PBEsol+U run on PbCu2O2 (space group I41/amd) (remark: without LO-TO splitting) finished: highest-frequency Γ mode without LO–TO splitting = 595 1/cm
r2SCAN run on RaSrCaFeO₆ (space group F4̄3m) finished: V/N = 14 Å^3/atom